Calculated properties

At the HSE06 level, ZnHfN2(1 1 0) in I-42d, #122 (6.6 Å film) shows a γ_surf of 1.73 J m⁻².
According to LDA, Pb2CdSTe2(11-20) in P-3m1, #164 (6.5 Å film) (remark: doubtful: it includes the strain energy of another functional's geometry) has a γ_surf of 0.48 J m⁻².
According to PBEsol, Be2Hf(11-20) in P6/mmm, #191 (11.3 Å film) has a γ_surf of 2.76 J m⁻².
At the HSE06 level, LaIr2PdAl4(10-10) in R-3m, #166 (4.9 Å film) (remark: doubtful: it includes the strain energy of another functional's geometry) shows a γ_surf of 1.48 J m⁻².
According to PET-OMat-S (machine-learned potential), ZrTiCoPd(1 1 0) in P4mm, #99 (4.2 Å film) has a γ_surf of 1.40 J m⁻².
According to SevenNet-0 (machine-learned potential), FePt5(10-10) in P-62m, #189 (16.5 Å film) has a γ_surf of 1.56 J m⁻².
At the r2SCAN+D3(BJ)+SOC level, HgBi2(10-10) in P-3m1, #164 (11.7 Å film) shows a γ_surf of 0.45 J m⁻².
At the PBEsol level, ZnWN2(11-20) in P6_3/mmc, #194 (5.8 Å film) shows a γ_surf of 2.78 J m⁻².
At the HSE06 level, Ti5TaIn4(1 0 1) in P4/mmm, #123 (11.7 Å film) (remark: doubtful: it includes the strain energy of another functional's geometry) shows a γ_surf of 1.84 J m⁻².
According to r²SCAN, KGeTe3(0 0 1) in P-1, #2 (13.0 Å film) has a γ_surf of 0.24 J m⁻².
At the r2SCAN+rVV10 level, LaNiAu2(0 0 1) in Cmcm, #63 (15.0 Å film) shows a γ_surf of 1.51 J m⁻².
At the LDA level, AuAgIn(1 1 0) in I4mm, #107 (11.2 Å film) (remark: doubtful: it includes the strain energy of another functional's geometry) shows a γ_surf of 1.02 J m⁻².
At the PBEsol level, trirutile-type nickel tantalate(0 0 1) (18.0 Å film) shows a γ_surf of 2.46 J m⁻².
At the r²SCAN level, HfTiNi2(0 1 0) in P2_1/m, #11 (9.9 Å film) shows a γ_surf of 2.30 J m⁻².
At the r2SCAN+SOC level, AgCu6(1 1 0) in Immm, #71 (6.3 Å film) (remark: doubtful: it includes the strain energy of another functional's geometry) shows a γ_surf of 1.39 J m⁻².
At the LDA level, rock-salt indium monoselenide(0 0 1) (8.7 Å film) (remark: doubtful: it includes the strain energy of another functional's geometry) shows a γ_surf of 0.42 J m⁻².
At the HISS level, Hf3Ru2Pd(1 0 1) in P4/mmm, #123 (12.1 Å film) (remark: doubtful: it includes the strain energy of another functional's geometry) shows a γ_surf of 2.45 J m⁻².
At the r2SCAN+D4 level, the (100) surface of Au2Zn3 in Fdd2 (6.9 Å film) shows a γ_surf of 0.93 J m⁻².
At the PBEsol level, the (11-20) surface of Li2PbF6 in P-31m (10.1 Å film) shows a γ_surf of 0.78 J m⁻².
At the HSE12s level, the (001) surface of KLiCu2Br4 in I222 (4.2 Å film) (remark: doubtful: it includes the strain energy of another functional's geometry) shows a γ_surf of 0.07 J m⁻².
According to r²SCAN, RbNaCdO2(0 0 1) in C2/c, #15 (4.8 Å film) has a γ_surf of 0.44 J m⁻².
According to vdW-DF-cx, Ni2Au3CuSn6(11-20) in P-31m, #162 (3.6 Å film) (remark: doubtful: it includes the strain energy of another functional's geometry) has a γ_surf of 0.97 J m⁻².
According to r²SCAN, CaIrFeGe2(1 0 0) in I-4m2, #119 (6.1 Å film) (remark: doubtful: it includes the strain energy of another functional's geometry) has a γ_surf of 1.28 J m⁻².
According to MACE-MPA-0 (machine-learned potential), TiCu2Ga(1 1 0) in Fm-3m, #225 (4.2 Å film) has a γ_surf of 1.26 J m⁻².